First-principles data

* CaGeBi in Cmcm, No. 63: r2SCAN principal EFG component Vzz at Bi -66.58 10²¹ V/m², field-gradient asymmetry (Vxx − Vyy)/Vzz at the Bi nucleus 0.13, highest ²⁰⁹Bi NQR frequency 113.1 MHz
* BaCa2Bi3 in Pmmm, No. 47: r2SCAN principal EFG component Vzz at Bi 98.43 10²¹ V/m², field-gradient asymmetry (Vxx − Vyy)/Vzz at the Bi nucleus 0.22, highest ²⁰⁹Bi NQR frequency 166.7 MHz